Calculated properties

HSE06 on r²SCAN geometries gives an O atom (bonded to 1 In and 3 Zn; 2.70 Å from the defect) at interstitial H (charge -1; as H on metal; nearest metals Zn at 1.7 Å, In at 1.9 Å, Zn at 2.6 Å, Zn at 3.4 Å and Ga at 3.4 Å) in amorphous InGaZnO4 (remark: such values missed their lab check; a learned potential made the glass; usually not the lowest form at this charge) a ¹⁷O C_Q of 1.61 MHz.